DFT results

| formula | symmetry | case | theory | remark | result |
|---|---|---|---|---|---|
| Ga3NiSr | I4mm, No. 107 | (100) surface plane, 8.5-Å-thick slab | HSE06 | - | density of states within about 0.2 eV of the Fermi energy 0.456 states/eV per atom |
| InPt5 | - | (010) thin film, ~8 Å thick ({110} of the parent cubic lattice) | PBEsol | - | density of states within about 0.2 eV of the Fermi energy 1.242 states/eV per atom |
| Al4Ni4CoTi | Cm, No. 8 | (010) surface plane, 8.1-Å-thick slab | r2SCAN+rVV10 | - | density of states within about 0.2 eV of the Fermi energy 0.586 states/eV per atom |
| AuBa3 | Cmcm, No. 63 | (110) surface plane, 12.6-Å-thick slab | r2SCAN+rVV10 | - | density of states within about 0.2 eV of the Fermi energy 1.247 states/eV per atom |
| InAg3Mg2 | P-3m1, No. 164 | (10-10) surface plane, 4.1-Å-thick slab | r²SCAN | - | density of states within about 0.2 eV of the Fermi energy 0.357 states/eV per atom |
| ZnCoY2 | Fm-3m, No. 225 | (110) surface plane, 4.8-Å-thick slab | r2SCAN+rVV10 | - | density of states within about 0.2 eV of the Fermi energy 0.912 states/eV per atom |
| Ba2AgO4 | I4/mmm | (001) surface, 6.4 Å film | r²SCAN | doubtful: the average over energy may be far from the value at the Fermi level itself, and can even change the other way | density of states within about 0.2 eV of the Fermi energy 0.237 states/eV per atom |
| Hf2Zr3Se4Te6 | Cm | sheet, 2 layers | rVV10 | - | density of states within about 0.2 eV of the Fermi energy 0.218 states/eV per atom |
| Pd3Pt2Y | R-3m, No. 166 | (0001) surface plane, 7.0-Å-thick slab | r²SCAN | doubtful | density of states within about 0.2 eV of the Fermi energy 0.858 states/eV per atom |
| Ga4RhSc5 | P4/mmm, No. 123 | (110) surface plane, 4.7-Å-thick slab | r²SCAN | doubtful | density of states within about 0.2 eV of the Fermi energy 0.991 states/eV per atom |
| La2Mg3Sr | P4/mmm, No. 123 | (110) surface plane, 11.3-Å-thick slab | PBEsol | doubtful | density of states within about 0.2 eV of the Fermi energy 1.115 states/eV per atom |
| GaCu2Y2 | C2/c, No. 15 | (010) surface plane, 8.1-Å-thick slab | LDA | - | density of states within about 0.2 eV of the Fermi energy 0.896 states/eV per atom |
| Co3Ga2Al | P4/mmm | (110) surface, 8.0 Å film | HSE06 | - | density of states within about 0.2 eV of the Fermi energy 0.341 states/eV per atom |
| PtNi2Cu3 | P3m1 | - | HSE06 | - | density of states within about 0.2 eV of the Fermi energy 0.298 states/eV per atom; spin polarisation near the Fermi level -18.71 %; maximum local spin moment 1.163 μ_B |
| NbTe2 | P-6m2, No. 187 | nanosheet, thickness 1 layer | v2-sregTM | - | density of states within about 0.2 eV of the Fermi energy 1.010 states/eV per atom |
| Ga2Co2Sr | - | (100) thin film, approximately 10 Å thick | LDA | - | density of states within about 0.2 eV of the Fermi energy 0.759 states/eV per atom; spin polarisation near the Fermi level -30.87 %; maximum local spin moment 0.964 μ_B |